1. Be–Y pair (neutral atoms, isolated), lowest electronic state found, classical scattering by the repulsive part of the potential, by centre-of-mass energy: scalar-relativistic PBE0 (remark: not checked against measurements) momentum transfer cross-section σ$_{mt}$ at a collision energy of 100 eV 2.35 Å², momentum transfer cross-section σ$_{mt}$ at a collision energy of 300 eV 1.22 Å², momentum transfer cross-section σ$_{mt}$ at a collision energy of 1000 eV 0.522 Å², momentum transfer cross-section σ$_{mt}$ at a collision energy of 3000 eV 0.204 Å²